DFT results

* AgS4 (space group C2/m): r²SCAN+rVV10 reflectivity (450 nm) 20 %, reflectivity (550 nm) 24 %, reflectivity (633 nm) 21 %, reflectivity (650 nm) 20 %